Calculated properties

WC gives CoAg₆Al in P4/mmm a density of states N(E) averaged over approximately E_F ± 0.4 eV of 0.589 states/eV per atom and a highest spin magnetic moment among all atomic sites of 1.727 Bohr magnetons.

DFT (r2SCAN) predicts that MnCo5Al6 in Cmmm has a density of states N(E) averaged over approximately E_F ± 0.4 eV of 0.418 states/eV per atom, an electron spin polarization in an energy window around E_F of 32.87 % and a highest spin magnetic moment among all atomic sites of 3.254 Bohr magnetons.

SOGGA gives W₂MnPtNi₂ in P4mm (biaxial ε_∥ = -1.6%, (100) plane) a density of states N(E) averaged over approximately E_F ± 0.4 eV of 0.906 states/eV per atom and a highest spin magnetic moment among all atomic sites of 2.547 Bohr magnetons.

DFT-PBEsol gives HfZrTi2Pd4Cu4In4 in I-42m (on the lattice of HfZrTi2Pd4Cu4Al4) a density of states N(E) averaged over approximately E_F ± 0.4 eV of 0.418 states/eV per atom.

LAK predicts that NaHg in Pm3̄m (under 4 GPa) has a density of states N(E) averaged over approximately E_F ± 0.4 eV of 0.367 states/eV per atom.

rev-vdW-DF2 gives Ta₅S₈ in C2/m (biaxial ε_∥ = +2.4%, (100) plane) a density of states N(E) averaged over approximately E_F ± 0.4 eV of 0.407 states/eV per atom, an elastic strain energy of 15.19 meV atom⁻¹ and a half-trace of the in-plane stress tensor (compression negative) of 5.516 GPa.

DFT (r2SCAN) gives Y₅Sn₃ in P6₃/mcm a density of states N(E) averaged over approximately E_F ± 0.4 eV of 0.580 states/eV per atom.

DFT (r2SCAN) predicts that V₁₀MnCuSi₄ in I4̄2m (under 20 GPa) has a density of states N(E) averaged over approximately E_F ± 0.4 eV of 0.635 states/eV per atom.

rev-vdW-DF2 predicts that W₂VS₄Se₂ in P3m1 (FM) has a density of states N(E) averaged over approximately E_F ± 0.4 eV of 0.217 states/eV per atom, an electron spin polarization in an energy window around E_F of 0.31 % and a highest spin magnetic moment among all atomic sites of 0.731 Bohr magnetons.

SG4 predicts that ZrNbGaC in P6̄m2 (P6̄m2 ordering, 0% unlike pairs) has a density of states N(E) averaged over approximately E_F ± 0.4 eV of 0.403 states/eV per atom.

v2-sregTM predicts that Fe7Co2Al3 in C2/m has a density of states N(E) averaged over approximately E_F ± 0.4 eV of 0.735 states/eV per atom, an electron spin polarization in an energy window around E_F of -27.26 % and a highest spin magnetic moment among all atomic sites of 2.462 Bohr magnetons.

r2SCAN+D3(BJ) predicts that NbW₃Se₆Te₂ in P6̄m2 (uniaxial strain ∥ [11̄00]: +1.6%, transverse dimensions constant) has a density of states N(E) averaged over approximately E_F ± 0.4 eV of 0.252 states/eV per atom, an elastic strain energy of 1.305 meV atom⁻¹ and an axial stress under uniaxial loading (tensile positive) of 1.630 GPa.

DFT-PBEsol predicts that Y₄AuAsSe₂ in Imma has a density of states N(E) averaged over approximately E_F ± 0.4 eV of 0.708 states/eV per atom and an energy difference ΔE with respect to the P2/m ordered configuration of 30.38 meV atom⁻¹.

r2SCAN+rVV10 gives BaSrCaFeO₆ in P4₂/mmc a density of states N(E) averaged over approximately E_F ± 0.4 eV of 0.360 states/eV per atom, an electron spin polarization in an energy window around E_F of -87.28 % and a highest spin magnetic moment among all atomic sites of 2.398 Bohr magnetons.

DFT (r2SCAN) gives Hf3Ti3Ni4Zn2 in I4/mmm (I4/mmm order with 78% unlike pairs) a density of states N(E) averaged over approximately E_F ± 0.4 eV of 1.069 states/eV per atom and a relative energy vs. the I4/mmm ordering with 100% heteroatomic pairs of 1.147 meV atom⁻¹.

DFT-PBEsol gives Co₄AlB in I422 (parallel spins) a density of states N(E) averaged over approximately E_F ± 0.4 eV of 1.159 states/eV per atom, an electron spin polarization in an energy window around E_F of -51.26 % and a highest spin magnetic moment among all atomic sites of 0.964 Bohr magnetons.

vdW-DF2 predicts that Y₃Ag₂Al₇ in R3̄m has a density of states N(E) averaged over approximately E_F ± 0.4 eV of 0.385 states/eV per atom.

HSE06+D3(BJ) predicts that ordered TiS₁.₂₅Te₀.₇₅ in Pm has a density of states N(E) averaged over approximately E_F ± 0.4 eV of 0.210 states/eV per atom.

DFT (r2SCAN) predicts that HfNb₅VN₇ in I4mm has a density of states N(E) averaged over approximately E_F ± 0.4 eV of 0.394 states/eV per atom, an electron spin polarization in an energy window around E_F of 8.52 % and a highest spin magnetic moment among all atomic sites of 1.837 Bohr magnetons.

DFT-PBEsol predicts that Mn₂IrCo₂PdGa₂ in P4mm has a density of states N(E) averaged over approximately E_F ± 0.4 eV of 0.539 states/eV per atom, an electron spin polarization in an energy window around E_F of 38.44 %, a highest spin magnetic moment among all atomic sites of 3.323 Bohr magnetons and an energy difference ΔE with respect to the P4̄m2 ordered configuration of 60.82 meV atom⁻¹.

DFT-PBEsol gives Ru₂Cu₇Al₃ in I4̄m2 ((001) plane strained biaxially by +3%, remaining dimensions unchanged) a density of states N(E) averaged over approximately E_F ± 0.4 eV of 0.483 states/eV per atom, an electron spin polarization in an energy window around E_F of -4.07 %, a highest spin magnetic moment among all atomic sites of 0.257 Bohr magnetons, an elastic strain energy of 21.70 meV atom⁻¹ and a half-trace of the in-plane stress tensor (compression negative) of 9.082 GPa.

optPBE-vdW gives Ba₄ZnAg₂Al in C2 a density of states N(E) averaged over approximately E_F ± 0.4 eV of 0.885 states/eV per atom.

DFT (r2SCAN) gives CaPdAgSn₂ in F222 (F222-ordered) a density of states N(E) averaged over approximately E_F ± 0.4 eV of 0.429 states/eV per atom and an energy difference ΔE with respect to the I4̄m2 ordered configuration of -10.22 meV atom⁻¹.

HISS gives Ti₄CoCu₈Al₃ in P4/mmm (biaxial ε_∥ = +1.6%, (001) plane) (remark: doubtful: the cells may be in different spin or electronic states, so their differences needn't come from the stated change) a density of states N(E) averaged over approximately E_F ± 0.4 eV of 0.356 states/eV per atom, an electron spin polarization in an energy window around E_F of 8.23 % and a highest spin magnetic moment among all atomic sites of 2.335 Bohr magnetons.